Computed values

ilmenite-type zinc tin trioxide (10-11) surface (space group No. 148), 13.1 Å thick by vdW-DF-C09 => E_vac − E_CBM 5.34 eV
Cr2Ag2SbS6 (010) surface (space group No. 12), 10.7 Å thick by PBEsol => E_vac − E_CBM 4.66 eV
CsRhSe2 (cesium rhodium selenide) (space group No. 164), (11-20) facet, 11.6 Å thick by r2SCAN+D3(BJ)-ATM => E_vac − E_CBM 2.53 eV
marrite (AgPbAsS3), (001) facet, 3.6 Å thick by WC => E_vac − E_CBM 3.60 eV